Crystal; Space group; Functional; Result
Ba2Pd4AgSn3; P-4m2; r2SCAN; energy of formation -0.66 eV per atom
trigonal TaMo3Ga2C2; P3m1, trigonal; r2SCAN; "absorption of a small sphere in water (400 to 700 nm) 13 μm²/μm³; absorption of a small sphere in water (700 to 1350 nm) 4.7 μm²/μm³"
monoclinic Ca2SiO4; C2/c, monoclinic; r2SCAN; mean electron mass 0.49 electron masses
tetragonal ErYO2Br2; P4mm, tetragonal; r²SCAN+rVV10; "electron mass (in the ab plane) 0.46 m_e; electron mass (along c) 1.1 m_e"
tetragonal Cs3Nb2OCl10; I4/mmm, tetragonal; r²SCAN+rVV10; net moment 0.06 μB per atom
hexagonal Mg3Ni2RhIn3; P-62m, hexagonal; r2SCAN; "unscreened plasma energy of free electrons 4.78 eV; least unscreened plasma energy over polarisations 4.63 eV; lowest plasmon 12.89 eV; plasmonic quality −ε1/ε2 at 633 nm 0.31; sunlight absorbed by an opaque piece 37 %; daylight through a 10 nm film 29 %"
orthorhombic Tl2Ca2O5; Cmc21, orthorhombic; r2SCAN; volume 14.1 Å³ per atom
monoclinic Ca8RhAu2; C2/m, monoclinic; r2SCAN; "mean Bader charge (Ca) 1.04 e; mean Bader charge (Rh) -2.86 e; mean Bader charge (Au) -2.59 e"